| formula | symmetry | system | theory | harmonic wavenumber for a supercell of 64 lattice sites with single-k-point sampling [cm⁻¹] |
|---|---|---|---|---|
| diamond cubic Si | Fd-3m | Sn on Si's site next to interstitial N, charge -1, Cs symmetry, local vibrational mode: the highest of 3 | PBEsol at r²SCAN's lattice | 905 |